Computed values

We ran PBEsol on rescaled r²SCAN geometries on the B-O pair (interstitial B and interstitial O) in Ru in P63/mmc (96-site supercell) (remark: not checked against measurements; may not be converged with the cell's size; only an order of magnitude, with no vibrational entropy) and found that its log₁₀ K$_{eq}$ for the pairing reaction X + Y ⇌ XY at 100 °C (dilute limit, concentrations normalized per host atom) is 1.7 and its log₁₀ K$_{eq}$ for the pairing reaction X + Y ⇌ XY at 400 °C (dilute limit, concentrations normalized per host atom) is 1.4.